Simulation summary

When a (100)-oriented surface of InGa₃Al₂P₆ [No. 5] (film thickness 17.6 Å) is calculated with N12-SX, the CBM depth below vacuum is 3.9 eV.
When a (110)-oriented surface of cubic magnesium germanide (film thickness 11.2 Å) is calculated with rSCAN, the CBM depth below vacuum is 3.7 eV.
When In incorporated on the Ca sublattice in a sheet of CaTlBr₃ (substituted fraction x = 1/6) is calculated with DFT-HSE06, the CBM depth below vacuum is 4.1 eV.
We ran DFT-r2SCAN on a (001)-oriented surface of AgBS₂ [No. 15] (film thickness 11.6 Å) and found that its CBM depth below vacuum is 4.0 eV.
We ran PBE0@PBE on a (112̄0)-oriented surface of MgBeSe₂ [No. 156] (film thickness 9.7 Å) and found that its CBM depth below vacuum is 2.2 eV.
We ran r²SCAN+D3(BJ)-ATM+SOC on the (001) surface of KGaH2 [Cmcm] (4.5 Å film) and found that its CBM depth below vacuum is 1.6 eV.
We ran DFT (LDA) on a (100)-oriented surface of Pb₄Se₃Te [No. 44] (film thickness 6.2 Å) and found that its CBM depth below vacuum is 3.7 eV.
We ran DFT-HSE06 on a (010)-oriented surface of Sr₂SnO₂S₂ [No. 12] (film thickness 5.7 Å) and found that its CBM depth below vacuum is 1.9 eV.
We ran DFT-PBEsol on a (110)-oriented surface of Ga₂AsBi [No. 122] (film thickness 19.1 Å) and found that its CBM depth below vacuum is 4.2 eV.
We ran DFT-PBEsol on a (110)-oriented surface of Lu₂Zr₂O₇ [No. 12] (film thickness 16.3 Å) and found that its CBM depth below vacuum is 3.2 eV.
When a (110)-oriented surface of In₄PAs₃ [No. 31] (film thickness 8.3 Å) is calculated with MS1, the CBM depth below vacuum is 4.0 eV.
We ran r²SCAN+D3(BJ) on a (001)-oriented surface of Sc₂TiO₅ [No. 63] (film thickness 5.0 Å) and found that its CBM depth below vacuum is 1.5 eV.
When a (010)-oriented surface of GaAlAsSb [No. 25] (film thickness 10.5 Å) is calculated with WC, the CBM depth below vacuum is 4.2 eV.
We ran optB88-vdW on a (110)-oriented surface of NaLiZnSe₂ [No. 12] (film thickness 7.6 Å) and found that its CBM depth below vacuum is 3.3 eV.
When a two-dimensional crystal of Tl₂HfSe₃ [No. 11] (1L) is calculated with rVV10, the CBM depth below vacuum is 3.3 eV.
We ran DFT-HSE06 on a (100)-oriented surface of Hg₃Zn₂Te₅ [No. 44] (film thickness 6.7 Å) and found that its CBM depth below vacuum is 3.7 eV.